First-principles data

NiCuSn₂ (space group P3̄m1), keeping the AuCuSn₂ lattice by PBEsol -> basal-plane ρλ 9.195 10⁻¹⁶ Ω m², (ρλ)_c 13.81 10⁻¹⁶ Ω m²
B2 ScRu (space group Pm3̄m) by PBE -> calculated energy band gap 0.0 eV